First-principles data

We ran r2SCAN+rVV10 on B3 ZnO and found that its shear modulus is 39 GPa and its Young's modulus is 108 GPa. In the lab, ZnO (hexagonal, P63mc) shows a shear modulus of 45 GPa (293 K, polycrystal average from single-crystal data) and a Young's modulus of 122 GPa (293 K, polycrystal average from single-crystal data).